DFT results

Compound & Space group & Theory & Energy of formation [eV per atom] & observed \\
\hline
cubic PtLu & Pm3̄m & DFT (PBE) & -1.23 & PtLu (Pnma): formation enthalpy = -236.8 kJ/mol (298 K, high temperature calorimetry) \\
trigonal Au₂Ge₅Te₆Se₂ & P3̄m1 & DFT (r2SCAN) & -0.04 & - \\
NdPt2Ge2 & P4/nmm & DFT (r2SCAN) & -1.00 & - \\
SrCCl & P-3m1 & r²SCAN+rVV10 & -0.89 & - \\
Ba5Ag4Ge4 & Immm & DFT (PBE) & -0.46 & - \\
Ba3Gd4O9 & R3 & DFT (r2SCAN) & -3.37 & - \\
Hg2CrO5 & P-1 & r²SCAN+U & -1.08 & - \\
tetragonal NbSc₂Sb₂ & P4/nmm & r²SCAN+rVV10 & -0.83 & - \\